Ta5Rh4Pd(101) slab (P4/mmm), 8.4 Å slab
functional: HSE03
work function: 4.04 eV

VMo2(001) slab (C2/m), 13.1 Å slab
functional: HSE06
work function: 4.58 eV

Pd8CuIn2, (100) film, ~13 Å thick, indexed on the ordered crystal's axes, outermost In replaced by Sn
functional: HSE06
remark: doubtful: this k-mesh is coarse for a metal
work function: 4.40 eV

BaPd2Al5 (Immm), (010) surface, 7.3 Å film
functional: PBEsol
work function: 3.64 eV

La2AuCu, (110) film, ~8 Å thick, indexed on the ordered crystal's axes, outermost Au replaced by Ag
functional: PBEsol
work function: 3.04 eV

RuRh2Co(110) slab (P4/mmm), 7.5 Å slab
functional: PBEsol
work function: 5.07 eV

Mg3Y2Co2(100) slab (Cmmm), 3.7 Å slab
functional: BLYP+SOC
work function: 3.01 eV

TiPt2Zn2(001) slab (C2/m), 13.3 Å slab
functional: HSEsol
work function: 4.66 eV